Crystal  Space group  Case  lab value  Method  Remark  Result
bare W(110) versus amorphous SiO2 with 4.1 OH per nm²  -  initial uptake of bis(cyclopentadienyl)dimethylhafnium with no inhibitor, precursor at 10 Pa  -  transition-state theory on r2SCAN+rVV10 (no better than guessing on published processes)  this method missed its lab check on sticking probabilities; first steps on ideal surfaces, not a film's selectivity; one patch of a glass that a learned potential made; the slab has a lower form; this approach missed its lab check on selectivity; uptake on W(110) may be too high  log10(R_W(110)/R_SiO2) for uptake at 150 °C 0.0; log10(R_W(110)/R_SiO2) for uptake at 250 °C 0.0; log10(R_W(110)/R_SiO2) for uptake at 350 °C 0.3
w-aluminum nitride  -  As_N-v_N associate, in the lowest-lying minimum on its diffusion path  -  PBEsol  a rival form or path lies close; not checked against measurements  P_min (q = +1, EF at VBM), lowest principal value of the elastic dipole tensor Pij (P > 0 for expansion) 16.6 eV; intermediate principal value of the force dipole tensor (elastic dipole, positive for dilation of the crystal) in the +1 charge state, EF at the valence band top 17.7 eV; P_max(q = +1, EF = E_VBM), largest eigenvalue of the elastic dipole tensor (positive = expansion) 23.4 eV
the reaction CH2C* → CH2* + C* on Mo(111)  -  -  -  optB88-vdW//rev-vdW-DF2  the same calculation in rev-vdW-DF2 missed its lab check  forward barrier Ea,fwd, referenced to the adsorbed reactant 0.93 eV
amorphous phase of InGaZnO4 (270 K/ps quench)  -  H atom (of a hydroxyl; nearest O at 0.991 and 1.74 Å; its O has Zn at 2.07 Å (which has 4 O), In at 2.17 Å (6 O), In at 2.29 Å (6 O)) at interstitial H (charge -1; as a hydroxyl; nearest metals In at 2.5 Å, In at 2.5 Å, In at 2.8 Å, Zn at 2.8 Å and In at 3.0 Å)  -  r2SCAN  such values missed their lab check, which had only other elements; a learned potential made the glass; metals trap two of the electrons, and in HSE06 such forms are almost never as stable as charge +1  ²H quadrupolar coupling constant (C_Q) 0.213 MHz; electric-field-gradient (EFG) asymmetry η 0.04
BN  F-43m  O migration by the interstitial mechanism, path: the lowest for long-range travel, charge 0  -  HSE06  not checked against measurements  E_mig 2.58 eV; migration volume (positive if pressure raises the barrier) 1.2 Å^3; minimum ∂Em/∂ε_biax over orientations, (001) plane, tensile strain positive -89 meV/%; strain derivative of the migration barrier for biaxial strain in the (001) plane (tensile positive), maximum over orientations 32 meV/%; lower limit over orientations of the slope of hopping barrier versus tensile strain, uniaxial loading along [110] -166 meV/%; upper limit over orientations of the slope of hopping barrier versus tensile strain, uniaxial loading along [110] 198 meV/%
gaseous Cu(OMe)2⁻  -  anion of: dimethoxocopper  -  ωB97M-V//ωB97X-D3(BJ)  -  ground-state spin multiplicity (2S + 1) 1
In2O3 (amorphous)  -  reaction In-O + HF → In-F + H-O of one molecule with one In-O bond, site: one bond selected for low TS energy, length: 2.24 Å, attacked In neighbours: 5 O, leaving O neighbours: 4 In, angles to the bond at O: 97°, 101°, 135°  -  r2SCAN on r2SCAN+rVV10 geometries  the same calculation in r2SCAN+rVV10 missed its lab check on reaction energies; a learned potential made the glass; other bonds change too; the search is unsure in glasses with a metal; the molecule falls apart with no barrier  ΔEr with respect to the isolated gas molecule and the empty glass host (exothermic if < 0) -0.60 eV
amorphous TiO2  -  reaction Ti-O + H2 → Ti-H + H-O of one molecule with one Ti-O bond, at one 1.92 Å bond picked as typical, with the attacked Ti bonded to 6 O, and the leaving O to 3 Ti at angles of 97° and 155° to the bond  -  r2SCAN+rVV10  a learned potential made the glass; other bonds change too  ZPVE contribution to the reactant-complex energy (w.r.t. the infinitely separated molecule and glass) 0.19 eV
amorphous SiO2 with a surface OH density of 4.1 nm⁻²  -  etch step (*O)2SiF2 + FNO(g) → (*O)SiF3 + *ONO (FNO breaking the Si-O back bond; once the site has reacted with 1 HF), at the Si atom initially bonded to two F (1.57, 1.58 Å) and two O (1.60, 1.61 Å), 1.61 Å bond cleaved, 1.45 nm² surface cell  -  transition-state theory on RPBE//r2SCAN+rVV10  r2SCAN+rVV10 missed its lab check on barriers; a lower path may exist; one patch of a glass that a learned potential made; one site of one small amorphous model; the surface is metastable, as it has a lower form  log10(r/s⁻¹) for barrier crossing per vacant site from the gas at 1 Torr and 25 °C -10.9; log10(r/s⁻¹) for barrier crossing per vacant site from the gas at 1 Torr and 250 °C -5.7; log10(r/s⁻¹) for barrier crossing per vacant site from the gas at 1 Torr and 600 °C -2.7; log10 of the forward rate constant (s⁻¹) at 25 °C, starting from the adsorbed reactant -2.1
wurtzite-type AlN with zinc substituted on 8.33% and titanium on 8.33% of the cation sites  -  (0001) thin film under +2% biaxial strain, one quasirandom Al40Zn4Ti4N48 supercell  -  r2SCAN  the same calculation in r2SCAN+rVV10 missed its lab check  electromechanical coupling coefficient k_t² 13.5 %
iridium(7 7 5) slab  Fm-3m  vicinal to (111), no surface reconstruction  Ir (fcc, Fm-3m): work function = 5.3 eV (polycrystal)  LDA on rescaled PBEsol geometries  not checked against measurements  E_vac − EF 5.67 eV
N-doped amorphous In-Ga-O (one N_O, In:Ga = 1:2)  -  parent site O, CN = 3: Ga 1.83 Å, In 2.06 Å, In 2.15 Å, Fermi level: CBM, references: ½N2, ½O2  -  DD-PBE0  a learned potential made the glass; not checked against measurements, and a related check on crystals missed; one site in one model  defect formation energy E^f[X^q] for q = +1 5.35 eV; defect formation energy E^f[X^q] for q = -1 2.58 eV
gaseous Me2O⁺  -  doublet, cation of: dimethyl ether  -  ωB97X-D3(BJ)  -  smallest carbon-hydrogen bond distance 1.088 Å; length of the longest C–H bond 1.103 Å; bond distance d(C–O) 1.407 Å
theta-alumina  -  N_O-v_Al associate, charge +3, at a 3-fold site of O, Cs symmetry, local vibrational mode: the 2nd highest of 2  -  RPBE at r2SCAN's lattice  its lab check passed, but had no case like this  harmonic frequency ω 1015 cm⁻¹
amorphous ternary oxide containing gallium and zinc in a mole ratio of 1 to 2  -  Ga atom (bonded to 4 O; 2.75 Å from the defect) at an O vacancy holding one H (charge -1; as H on metal; the missing O was bonded to 4 Zn; nearest metals Zn at 1.6 Å, Zn at 1.8 Å, Zn at 1.9 Å, Zn at 2.1 Å and Zn at 2.9 Å)  -  HSE06 on r2SCAN geometries  such values missed their lab check; a learned potential made the glass; it may ionize in a larger cell; metals trap two of the electrons, and in HSE06 such forms are almost never as stable as charge +1  gallium-71 quadrupolar coupling C_Q 11.4 MHz
wurtzite-type AlN with boron substituted on 8.33% and lutetium on 8.33% of the cation sites  -  stress-free, one Al40B4Lu4N48 SQS, homogeneous ferroelectric reversal along the path through the layered-hexagonal nonpolar reference  -  HSE06 on r2SCAN+rVV10 geometries  -  computed E_gap (at the transition state) 3.85 eV